With DFT-PBEsol, we obtain for a (100) slab of PrAu2Al2 [P4/nmm] (thickness t = 4.4 Å) (remark: doubtful) a DOS within ~0.2 eV of E_F of 1.828 states/eV per atom.